Compound & System & Method & Remark & Result \\
\hline
amorphous-phase Ga2O3 & O atom (bonded to 3 Ga; 2.46 Å from the defect) at an O vacancy with one H 2.9 Å away (charge -1; as H on metal; the missing O was bonded to 3 Ga; the metals nearest to the vacant site are Ga at 1.3 Å, Ga at 1.6 Å, Ga at 2.6 Å, Ga at 3.5 Å and Ga at 3.5 Å) & r²SCAN & such values missed their lab check; a learned potential made the glass; metals trap two of the electrons & quadrupole coupling C_Q of ¹⁷O 4.39 MHz; field-gradient asymmetry η 0.56 \\
amorphous In-Ga-Zn oxide (In:Ga:Zn = 2:1:2) & O atom (bonded to 3 In and 1 Zn; 3.78 Å from the defect) at an O vacancy holding one H (charge -1; as H on metal; the missing O was bonded to 3 In and 1 Zn; nearest metals In at 1.8 Å, In at 2.2 Å, Zn at 2.2 Å, In at 2.3 Å and Zn at 3.7 Å) & HSE06 on r²SCAN geometries & such values missed their lab check; a learned potential made the glass; it may ionize in a larger cell; metals trap two of the electrons, and in HSE06 such forms are almost never as stable as charge +1 & quadrupole coupling C_Q of ¹⁷O 2.12 MHz \\
amorphous multicomponent oxide with In, Ga and Zn cations in a mole ratio of 3:2:1 & O atom (bonded to 2 In and 2 Ga; 3.96 Å from the defect) at an O vacancy holding one H (charge -1; as H on metal; the missing O was bonded to 2 In and 1 Ga; nearest metals In at 1.9 Å, In at 2.1 Å, Ga at 2.4 Å, Ga at 3.3 Å and Ga at 3.4 Å) & LAK on r²SCAN geometries & such values missed their lab check; a learned potential made the glass; it may ionize in a larger cell; metals trap two of the electrons, and in HSE06 such forms are almost never as stable as charge +1 & quadrupole coupling C_Q of ¹⁷O 2.14 MHz \\
amorphous multicomponent oxide with In, Ga and Zn cations in a mole ratio of 2:1:1 & O atom (bonded to 2 In and 1 Ga; 1.87 Å from the defect) at interstitial H (charge +1; as a hydroxyl; nearest metals Ga at 2.3 Å, In at 2.6 Å, In at 2.8 Å, Ga at 3.1 Å and In at 3.2 Å) & LAK on r²SCAN geometries & such values missed their lab check; a learned potential made the glass; includes a lasting rearrangement of the glass & quadrupole coupling C_Q of ¹⁷O 3.30 MHz \\
amorphous InGaO_x (In/Ga = 3/1) & O atom (bonded to 3 In; to 4 In without the defect; 2.67 Å from the defect) at interstitial H (charge -1; as a hydroxyl; nearest metals In at 2.3 Å, In at 2.4 Å, In at 2.7 Å, In at 2.9 Å and In at 2.9 Å) & HSE06 on r²SCAN geometries & such values missed their lab check; a learned potential made the glass; metals trap two of the electrons, and in HSE06 such forms are almost never as stable as charge +1 & quadrupole coupling C_Q of ¹⁷O 3.87 MHz \\
amorphous In-Zn oxide (In:Zn = 5:1) & O atom (bonded to 3 In at 2.05 to 2.18 Å), defect-free, quenched sample 4 & r²SCAN & such values missed their lab check; a learned potential made the glass & quadrupole coupling C_Q of ¹⁷O 5.85 MHz; field-gradient asymmetry η 0.56 \\
amorphous multicomponent oxide with In, Ga and Zn cations in a mole ratio of 1:2:1 & O atom (bonded to 3 Ga; 2.21 Å from the defect) at interstitial H (charge -1; as a hydroxyl; nearest metals In at 2.7 Å, In at 2.9 Å, Ga at 3.1 Å, Ga at 3.2 Å and In at 3.2 Å) & r²SCAN & such values missed their lab check; a learned potential made the glass; metals trap two of the electrons, and in HSE06 such forms are almost never as stable as charge +1; includes a lasting rearrangement of the glass & quadrupole coupling C_Q of ¹⁷O 4.88 MHz; field-gradient asymmetry η 0.12 \\
amorphous InGaO_x (In/Ga = 2/1) & O atom (bonded to 4 In; 3.16 Å from the defect) at interstitial H (charge -1; as H on metal; nearest metals In at 2.0 Å, In at 2.0 Å, Ga at 3.0 Å, Ga at 3.2 Å and In at 3.5 Å) & HSE06 on r²SCAN geometries & such values missed their lab check; a learned potential made the glass; usually not the lowest form at this charge; includes a lasting rearrangement of the glass & quadrupole coupling C_Q of ¹⁷O 1.98 MHz \\